Computed values

Q: What does phonons alone in r2SCAN, at 300 K give for Ni2AsSe (P-6m2, no. 187) (spin-orbit: if heavy)?
A: The resistivity due to electron-phonon scattering at 300 K is 25.12 μΩ·cm and the electron MFP at 300 K (r²SCAN, incl. SOC correction if any) is 4.4 nm.

Task: estimate the AMSET without the carriers' screening of phonons (r2SCAN's bands fitted to HSE06's, with spin-orbit coupling) result for ordered Sn0.5Ge0.5Se0.5S0.5 (R3m, no. 160).
Answer: Seebeck coefficient calculated with AMSET at 900 K and an electron concentration of 10¹⁹ cm⁻³ -199 uV/K and polar optical phonon scattering rate of electrons in the pure crystal at 900 K 90.1 per ps